Q: What does GGA-PBEsol give for the (110) face of Au2GaSb [I-42d] (6.4 Å film)?
A: The mean nearest-neighbour (NN) spacing is 2.565 Å, the film thickness t from the outermost nuclear positions is 5.950 Å and the smallest interatomic separation is 2.487 Å.

Q: What does HSE give for Zr_{Ti} (13-fold site) in Ti9In3O2 [P-3m1] (1 in 18)?
A: The substitution energy E_sub is 0.1 eV.

Q: What does GGA-PBEsol give for a neutral Zn vacancy in SrMg5Zn2 [Immm] (24-atom cell)?
A: The density of states within about 0.4 eV of the Fermi energy is 0.487 states/eV per atom.

Q: What does r²SCAN give for Sr2MnZnO2S2 [Cm]?
A: The maximum spin magnetic moment on a single atom is 3.906 μ_B.

Q: What does GGA-PBEsol give for the (11-20) surface of ZrNiCuAl [P-6m2] (10.3 Å film)?
A: The specific surface energy is 2.1 J/m2.

Q: What does GGA-PBEsol give for the (100) face of Co2B [I4/mcm] (7.4 Å film)?
A: The specific surface energy is 3.6 J/m2.

Task: estimate the BEEF-vdW result for the (110) face of La2RhSn4 [Amm2] (6.5 Å film).
Answer: density of states within about 0.2 eV of the Fermi energy 0.479 states/eV per atom

Q: What does r²SCAN-L give for AgInSn [F-43m]?
A: The V/N is 25 Å³/atom.

Task: estimate the BEEF-vdW result for NiC2N2SeS [Cm].
Answer: maximum spin magnetic moment on a single atom 1.315 μ_B and NiC2N2S2–NiC2N2Se2 mixing energy (C2/m endmembers as reference) 1.424 meV per atom

Task: estimate the DFT-LDA result for Sn_{Na}^{0} in Na2SnF6 [P-31m] (27-atom cell, from the pure elements) (remark: doubtful: it includes the strain energy of another functional's geometry).
Answer: defect formation energy 4.3 eV

Q: What does DFT-LDA give for Sn substituting for Mg in MgLa2CBi [P4/mmm] (1 in 6) (remark: doubtful: it includes the strain energy of another functional's geometry)?
A: The substitution energy E_sub is 0.6 eV.

Q: What does r²SCAN give for Sn substituting for Al in La6AlBi [P4/mmm] (1 in 4)?
A: The unit-cell edge length a is 5.039 Å, the cell length c is 10.08 Å, the mean distance between the dopant and its 12 nearest neighbours is 3.557 Å and the atomic volume change ΔΩ/Ω_0 is 0.371 %.